Calculated properties

1. 0.25 ML O(fcc)/Ir(111)-(2×2), surface Ir atom (bonded to 9 Ir, and to O of the adsorbate; 1.2 Å below the adsorbate-free surface's top heavy atom; one of 2 alike) beside reacted Si(OEt)4 (split into C6H15O3Si (on Ir and O) and C2H5O (on Ir)), adsorbed at an areal density of 0.98/nm²: r2SCAN+rVV10 (remark: other products may be lower) shortest bond length Ir-Ir 2.66 Å, longest bond length Ir-Ir 2.79 Å, bond length Ir-O (to the adsorbate) 2.20 Å